* HfO2 (space group Pca21), vacancy of Hf, net spin 0 μB at charge 0 and 1 μB at charge -1: DD-r2SCAN (remark: the same atoms are lower as another defect; a lower electronic state was found; such values missed their lab check) relaxation energy (charge 0, from the geometry of charge -1) 2.52 eV, relaxation energy (charge -1, from the geometry of charge 0) 4.39 eV